First-principles data

compound, case, functional, remark, result
"NH2/NH-terminated β-Si3N4(0001) (6.0 NH2 nm⁻², 6.0 NH nm⁻²)", "band of the twist of CH2 bonded to C and N (the higher in wavenumber of 2 such; one mode per cell) at the reacting site before the step N-Hf(NH2)(NEtMe)2* + NH3 → N-Hf(NH2)2(NEtMe)* + HNEtMe (earlier: Hf(NEtMe)4 binds at N-H and loses NEtMe as HNEtMe, then NH3 replaces the grafted group's NEtMe with NH2, releasing HNEtMe), cell covering 1.5 square nanometres", rev-vdW-DF2, such values missed their lab check in r2SCAN+rVV10, harmonic vibrational frequency 1290 1/cm
α-cristobalite SiO2(101) with 4.9 single silanols per nm², "band of the Si-O stretch of O bonded to Hf and Si (mixed with the rock of CH3 bonded to C; one mode per cell) at the reacting site after the step O-HfCl3* + iPrOH → O-HfCl2(OiPr)* + HCl (earlier: HfCl4 binds at O-H and loses Cl as HCl), 1.6 nm² cell", r2SCAN+rVV10, such values missed their lab check in r2SCAN+rVV10; the product may have lower forms, harmonic vibrational frequency 1055 1/cm
fully passivated Si(100)-2×1 with one NH2 on each dimer atom along one side of the row and one H on each along the other, "band of the scissor of CH2 bonded to C and N (mixed with the antisymmetric deformation of CH3 bonded to C; 2 modes per cell) at the reacting site after the step N-H* + Hf(NEtMe)4 → N-Hf(NEtMe)3* + HNEtMe, cell covering 1.2 square nanometres", r2SCAN+rVV10, the product may have lower forms, ω_harm (intensity-weighted mean) 1461 1/cm; harmonic frequency with H replaced by D 1060 1/cm
a-InGaZnO4 surface at a coverage of 6.9 OH/nm², "band of the antisymmetric C-H stretch of CH2 bonded to C and N (2 modes per cell) at the reacting site before the step O-SiH2(NEt2)* + H2O → O-SiH2(OH)* + HNEt2 (earlier: SiH2(NEt2)2 binds at O-H and loses NEt2 as HNEt2), cell covering 1.2 square nanometres", rev-vdW-DF2, "such values missed their lab check in r2SCAN+rVV10; one small patch, and a learned potential made the glass", ω_harm (intensity-weighted mean) 2954 1/cm
zircon-type hafnium silicate, "P–vacancy complex (P_{Si}–V_{Hf}), charge -3, C2v symmetry, local vibrational mode: the 2nd highest of 2", PBEsol at r2SCAN's lattice, "its lab check passed, but had no case like this; may lie within the host's longitudinal optical band", harmonic frequency 1131 1/cm
wurtzite gallium nitride, "B substitutional on Ga, charge +1, C3v symmetry, local vibrational mode: the highest of 6, 2-fold degenerate", HSE06 at r2SCAN's lattice, -, harmonic frequency 943 1/cm
"diamond(111), with one H on each top C atom", "band of the antisymmetric deformation of CH3 bonded to N (mixed with the umbrella of CH3 bonded to N; 12 modes per cell) at the reacting site after the step C-H* + Hf(NMe2)4 → C-Hf(NMe2)3* + HNMe2, 0.9 nm² cell", GGA-PBEsol, the product may have lower forms, ω_harm (intensity-weighted mean) 1408 1/cm
Al(111) (clean), "band of the symmetric N-C stretch of CH3 bonded to N (4 modes per cell) at the reacting site after the step Hf(NMe2)4 → Hf(NMe2)3* + NMe2*, cell covering 1.1 square nanometres", rev-vdW-DF2, such values missed their lab check in r2SCAN+rVV10; the product may have lower forms, ω_harm (intensity-weighted mean) 938 1/cm